Computed values

orthorhombic Cu<sub>2</sub>Ag (space group Cmcm)
functional: r2SCAN meta-GGA
resistivity at 300 K: 3.0 μΩ cm

tetragonal BeZn<sub>4</sub>S<sub>5</sub> (space group I-4m2)
functional: BEEF-vdW
lowest optical phonon at the zone centre (negative if imaginary): 70.44 cm⁻¹

SrLi2SiTe4 (space group I222)
functional: HSE06 hybrid DFT
calculated band gap: 1.31 eV

orthorhombic Al<sub>3</sub>Ni<sub>2</sub> (space group Immm)
functional: r2SCAN meta-GGA
lattice constant a: 2.800 Å
lattice constant b: 3.632 Å
lattice constant c: 12.79 Å
density: 5.065 g/cm³
mean distance to the nearest neighbour: 2.417 Å
experiment: Al3Ni2 (P-3m1): density = 4.787 g/cm³ (X-ray)

tetragonal BaMnGa<sub>2</sub>Ge (space group P4/mmm), under biaxial strain of +1.2% in the (100) plane
functional: N12
density of states within about 0.2 eV of the Fermi level: 0.437 states/eV per atom
energy relative to the unstrained cell: 4.101 meV/atom
mean in-plane stress, positive in tension: 2.704 GPa

RbCu3S2 (space group C2/m)
functional: BEEF-vdW
energy of formation: -0.51 eV per atom

monoclinic Sr<sub>2</sub>YAlAg<sub>2</sub>Se<sub>6</sub> (space group Cm)
functional: GGA-PBEsol
density: 5.714 g/cm³
mean distance to the nearest neighbour: 2.694 Å
lattice constant a: 17.46 Å
lattice constant b: 3.979 Å
lattice constant c: 8.458 Å
β of the conventional cell: 104.0 °

GaAl2P2As (space group I-4m2), +3% uniaxial strain along [110]
functional: PBEsol+D3
energy relative to the unstrained cell: 4.867 meV/atom
uniaxial stress, positive in tension: 2.570 GPa

orthorhombic CsRbTe<sub>2</sub> (space group Pmc2<sub>1</sub>), under biaxial strain of -1% in the (001) plane
functional: r2SCAN meta-GGA
lowest optical phonon at the zone centre (negative if imaginary): 26.26 cm⁻¹

TiMo5 (space group P-1)
functional: GGA-PBEsol
volume: 15.3 Å³ per atom

Sr2Ni3AuZn4 (space group Amm2)
functional: GGA-PBEsol
remark: doubtful
energy of mixing from SrAu2Zn2 and SrNi2Zn2 in the I4/mmm structure: -2.369 meV/atom

monoclinic NaGaAs (space group C2/m), external pressure of 3 GPa
functional: HSE06 hybrid DFT
volume: 21.8 Å³ per atom